Computed values

Br trapped at a vacancy of Si in Mo3Si (Pm-3n) (Br next to 12 Mo) was studied in r2SCAN meta-GGA, where its Br LVM energy (lowest of 3 modes, fixed host) equals 13 meV, its Br LVM energy (middle of 3 modes, fixed host) equals 13 meV and its highest vibrational mode energy ħω of Br (host atoms fixed) equals 13 meV.
Within HSE06 ΔSCF, an O atom (bonded to 1 H at 1.00 Å, 1 Si at 1.70 Å and 1 Hf at 2.26 Å; bonded to the added H; at the SiO2/HfO2 interface nearest the channel's lower face) at interstitial H (charge +1; 0.2 Å into the amorphous SiO2 from the SiO2/HfO2 interface nearest the channel's lower face) in a stack of HfO2/SiO2 bilayer on (110) silicon (remark: atoms' shifts narrowly missed their lab check; one small model of the interface) is found to have an O 1s core-level shift relative to the same atom in the defect-free structure of 2.00 eV.
Within r²SCAN+rVV10, a vacuum-separated Hf0.5Zr0.5O2 (010) slab containing 6 cation planes and constructed from the non-centrosymmetric orthorhombic structure (space group Pca2_1) (polarization along c, alternating Hf and Zr planes, 1 O per 27 Å² cell on each surface replaced by 2 Cl each) (remark: not checked against measurements; the bare film is only metastable) is found to have a reaction energy relative to the bare film per O replaced by 2 Cl, consuming HCl and releasing H2O (negative if favorable) of -1.700 eV and a Δ(E_vac − E_VBM) relative to the bare film (bulk VBM, mean of the two faces) of 1.16 eV.
Within r²SCAN+rVV10, the etch step (*CH2)SiF(CH3)2 + HCl(g) → *CH3 + SiClF(CH3)2(g) (HCl breaking the last Si-C back bond) on (101)-oriented α-cristobalite SiO2 with 4.9 single surface silanol groups per square nanometer (1.63 nm² surface cell) is found to have an interatomic distance between the newly bonded C and H atoms in the product of 1.09 Å.
A Ga atom (bonded to 5 O; 2.56 Å from the defect) at interstitial H (charge +1; as a hydroxyl; nearest metals Zn at 2.3 Å, In at 2.4 Å, Ga at 2.6 Å, In at 2.6 Å and Ga at 2.8 Å) in amorphous In-Ga-Zn oxide (In:Ga:Zn = 1:2:1) was studied in LAK on r²SCAN geometries (remark: such values missed their lab check; a learned potential made the glass), where its ⁷¹Ga quadrupolar coupling constant C_Q equals -27.7 MHz.
polar Pca2₁ HfO2 containing Na on 6.25% of cation sites together with compensating O-site vacancies on 4.69% of O sites (stress-free, single Hf30Na2O61 special quasirandom structure, lowest-barrier path found without constraints for polarization reversal in 32 formula units) was studied in HSE06 on r²SCAN+rVV10 geometries, where its calculated E_gap (at the transition state) equals 5.71 eV.
Within RPBE, a single Ti adatom at a densely packed step edge of Nb(110) (remark: the same calculation in r2SCAN+rVV10 missed its lab check on metal adatoms; functionals disagree on its spin; the slab's magnetism may be an artefact) is found to have an Ead at the lower side of the step edge (isolated-atom reference, negative = stable) of -4.861 eV.
Within PBEsol on HSE06 geometries, a Na_Mg-N_O pair in magnesium oxide (Fm-3m) (charge +3, spin 1/2, about C1 symmetry, nucleus: Mg with 5 O at 1.87 to 2.47 Å and 1 N at 1.96 Å, 1.96 Å from the atom with the most spin) (remark: the isotropic part lacks core polarization) is found to have an A_iso(²⁵Mg) of -8.14 MHz and an axial component b of the ²⁵Mg hyperfine tensor (A∥ = A_iso + 2b) of -1.42 MHz.
the second transition state in the aqueous cleavage of the Si-O bond of SiH(OSiH3)2-OSiH3 (a cluster model of hydrogen silsesquioxane) by HF2⁻ (3 further explicit waters, etchant at 1 mol/L, associative path; at this point: 2 H transfers) was studied in B3LYP-D4/C-PCM, where its distance between the central Si and the leaving O equals 1.671 Å and its modulus of the imaginary frequency ωi equals 484 cm-1.
Within LAK on r²SCAN geometries, a Zn atom (bonded to 3 O; to 4 O without the defect; 2.69 Å from the defect) at an O vacancy (charge 0; the missing O was bonded to 2 In and 2 Zn; nearest metals In at 1.7 Å, Zn at 1.7 Å, In at 2.4 Å, Zn at 2.7 Å and Zn at 3.1 Å) in amorphous indium gallium zinc oxide with an atomic ratio of In:Ga:Zn = 5:1:6 (remark: such values missed their lab check; a learned potential made the glass) is found to have a ⁶⁷Zn quadrupole coupling constant (C_Q) of 47.2 MHz.
Within optB88-vdW//rev-vdW-DF2, the reaction Ru(CH3)Cp(CO)2* → Ru(CH3)(CO)2* + (Cp)* on Ru(0001) precovered with 10.1 O per nm² (surface cell area 1.59 nm²) (remark: the same calculation in rev-vdW-DF2 missed its lab check on clean surfaces' barriers; DFT didn't follow the whole path) is found to have a transition-state energy relative to the adsorbed reactant of 1.89 eV and an apparent activation energy relative to the gas-phase reactant of 0.69 eV.
A Ta_Hf-Sn_Hf pair in baddeleyite-type hafnium oxide (charge 0, spin 1/2, about C1 symmetry, nucleus: O with 3 Hf at 2.14 to 2.21 Å and 1 Sn at 2.21 Å, 2.21 Å from the atom with the most spin) was studied in HSE06 hybrid DFT (remark: this charge is never the stable one), where its ¹⁷O Fermi contact term equals -84.4 MHz, its A_dip(¹⁷O) (A∥ = A_iso + 2A_dip) equals -10.6 MHz, its eQV_zz/h at the ¹⁷O nucleus equals -1.44 MHz, its quadrupole asymmetry parameter equals 0.23, its ∫(ρ↑ − ρ↓) dV over the atom's Voronoi cell equals 0.077 electrons and its integrated s spin density inside the atomic PAW sphere equals 0.009 electrons.